Simulation summary

## SiO2(101) (α-cristobalite, 4.9 single silanols/nm²), band of the Si-O stretch of OH bonded to Si (mixed with the bend of OH bonded to Si; motion of the slab's own bonds; the higher in wavenumber of 2 such; one mode per cell) at the reacting site after the step O-Hf(C5H5)(NMe2)2* → O-HfH(C5H5)(NMe2)* + MeN=CH2 (earlier: HfCp(NMe2)3 binds at O-H and loses NMe2 as HNMe2), A_cell = 1.6 nm²
PBEsol results
remark: not checked against measurements; the product may have lower forms; rough, from few k-points
infrared intensity per cell, sum of the two in-plane polarizations: 25 km/mol

## silicon (001) (clean, 2x1 reconstruction), band of the Si-Ge stretch of GeH2 bonded to C and Si (mixed with the motion of the slab's own bonds; rock of GeH2 bonded to C and Si; one mode per cell) at the reacting site after the step GeH3CH3(g) → GeH2CH3* + H* (at the two atoms of one dimer (bare Si and bare Si)), A_cell = 2.4 nm²
PBEsol results
remark: not checked against measurements; the product may have lower forms; less sure, as it couples to atoms that were held; rough, from few k-points
infrared intensity per cell, sum of the two in-plane polarizations: 2.0 km/mol

## amorphous InGaZnO4 slab bearing 6.9 OH per square nanometer of surface, band of the C-C stretch of CH3 bonded to C (the lower in wavenumber of 2 such; 2 modes per cell) at the reacting site before the step O-SiH2(NEt2)* + H2O → O-SiH2(OH)* + HNEt2 (earlier: SiH2(NEt2)2 binds at O-H and loses NEt2 as HNEt2), A_cell = 1.2 nm²
PBEsol results
remark: not checked against measurements; one small patch, and a learned potential made the glass; rough, from few k-points
infrared intensity per cell, sum of the two in-plane polarizations: 430 km/mol

## hydroxylated α-Al2O3(0001) surface with 15.3 bridging OH groups per nm², band of the symmetric Si-C stretch of CH3 bonded to Si (one mode per cell) at the reacting site before the step O-SiMe3* + ZnEt2 → O-ZnEt* + SiMe3Et (earlier: SiMe3(NMe2) binds at O-H and loses NMe2 as HNMe2), A_cell = 1.4 nm²
r2SCAN+rVV10 results
remark: not checked against measurements
integrated IR absorption intensity per cell, polarised along the surface normal: 8.6 km/mol

## hydroxylated monoclinic HfO2(-111), with 2.3 terminal OH and 2.3 bridging OH per nm², band of the antisymmetric C-H stretch of CH3 bonded to C (2 modes per cell) at the reacting site after the step O-H* + Si(nPr)Cl3 → O-Si(nPr)Cl2* + HCl, 1.3 nm² cell
PBEsol results
remark: not checked against measurements; the product may have lower forms
integrated IR absorption intensity per cell, polarised along the surface normal: 1.3 km/mol

## bare Ru(0001), band of the skeletal bend at O bonded to C and two Ru (mixed with the Ru-C stretch of CH2 bonded to O and Ru; one mode per cell) at the reacting site after the step OMe* → H2C=O* + H* (earlier: OMe is adsorbed alone), 1.0 nm² cell
rev-vdW-DF2 results
remark: not checked against measurements; the product may have lower forms
integrated IR absorption intensity per cell, polarised along the surface normal: 5.3 km/mol

## β-Si3N4(0001) with surface densities of 6.0 nm⁻² for NH2 and 6.0 nm⁻² for NH, band of the N-H stretch of weakly hydrogen-bonded NH bonded to two Si (one mode per cell) at the reacting site before the step N-H* + Ru(EtCp)(dmpd) → N-Ru(EtCp)* + Hdmpd (dmpd = 2,4-dimethylpentadienyl), A_cell = 1.5 nm²
rev-vdW-DF2 results
remark: not checked against measurements
integrated IR absorption intensity per cell, polarised along the surface normal: 12 km/mol

## clean hexagonal La2O3(0001), band of the symmetric C-H stretch of CH3 bonded to Si (3 modes per cell) at the reacting site after the step SiMe3(NMe2) → SiMe3* + NMe2*, A_cell = 1.2 nm²
PBEsol results
remark: not checked against measurements; the product may have lower forms
integrated IR absorption intensity per cell, polarised along the surface normal: 6.8 km/mol

## clean Mo(110) surface, band of the antisymmetric deformation of CH3 bonded to Al and Mo (the higher in wavenumber of 2 such; one mode per cell) at the reacting site after the step AlHMe2 → AlMe2* + H*, A_cell = 1.1 nm²
PBEsol results
remark: not checked against measurements; the product may have lower forms
integrated IR absorption intensity per cell, polarised along the surface normal: 3.3 km/mol

## bare W(110), band of the antisymmetric Mo-F stretch of F bonded to Mo and W (mixed with the W-F stretch of F bonded to Mo and W; 2 modes per cell) at the reacting site after the step MoF6 → MoF5* + F*, 1.1 nm² cell
r2SCAN+rVV10 results
remark: not checked against measurements; the product may have lower forms
integrated IR absorption intensity per cell, polarised along the surface normal: 0.4 km/mol

## Co(0001), with a full layer of H in fcc hollows, band of the in-plane vibration of H bonded to three Co (the 2nd highest in wavenumber of 4 such; 19 modes per cell), A_cell = 0.8 nm²
PBEsol results
remark: not checked against measurements
integrated IR absorption intensity per cell, polarised along the surface normal: 0.0 km/mol